DFT results

Within DFT-r2SCAN, a (2 0 -1) slab of BiAuO<sub>2</sub> (bismuth gold oxide) (No. 15) (remark: perhaps lowered by a distortion) is found to have a surface energy per unit area of 0.40 J m-2.
AlTa4S8 (P63/mmc) was studied in DFT-r2SCAN, where its calculated bandgap equals 0.00 eV.
Within r2SCAN+rVV10, BaPaWN<sub>4</sub> (barium protactinium tungsten nitride) (No. 129) is found to have a density ρ of 9.81 g/cm3, a decomposition energy ΔE<sub>d</sub> (compound minus competing phases) of -36 meV/atom, an atomisation energy per atom of 6.60 eV atom⁻¹ and a DOS(E<sub>F</sub>) of 0.55 per eV per atom.
Within DFT-r2SCAN, a (1 1 1) slab of L12 GdAl<sub>3</sub> is found to have a work function of 3.87 eV.
MgCrO<sub>4</sub> (magnesium chromium oxide) (No. 2) was studied in DFT-r2SCAN, where its density ρ equals 2.80 g/cm3 and its atomisation energy per atom equals 5.00 eV atom⁻¹.
Within DFT-r2SCAN, a (0 0 1) slab of Fe<sub>5</sub>GeSi<sub>2</sub> (No. 63) is found to have a work function of 4.07 eV.
Within HSE06+D3, Cs2K5SbTe2 (I4/mmm) is found to have a calculated lowest direct bandgap of 1.69 eV, a calculated E<sub>g</sub> (with SOC) of 1.53 eV, a density ρ of 3.46 g/cm3 and a decomposition energy ΔE<sub>d</sub> (compound minus competing phases) of 21 meV/atom.
Within DFT-r2SCAN, a (1 0 0) slab of LiBa<sub>24</sub>Sb<sub>6</sub>I<sub>29</sub> (No. 8) is found to have a surface energy per unit area of 0.11 J m-2.